Calculated properties

Task: estimate the dielectric-dependent PBE0 result for the a-P₀.₇Hf₀.₃O₂.₃₅/GaN insulator-semiconductor interface (remark: a learned potential made the glass).
Answer: computed insulator gap 8.91 eV

Task: estimate the DFT-r2SCAN result for Ca3AsN (space group Pnma).
Answer: net moment 0.00 μB per atom

Q: What does r²SCAN+rVV10 with HSE06 band edges give for AlGaN₂(010) [Pmc2₁] [wurtzite (10-10)] with a V₂B₃(010) [Cmcm] overlayer (remark: this method failed a lab check: a barrier's change between two metals on one substrate)?
A: The electron barrier is 1.92 eV and the hole barrier is 2.47 eV.

Task: estimate the r²SCAN+rVV10 with HSE06 band edges result for the MoS₂(0001) [P6₃/mmc]/BaMg₂Sb₂(0001) [P-3m1] interface.
Answer: valence offset (film less substrate) -1.21 eV and conduction offset (film less substrate) -0.930 eV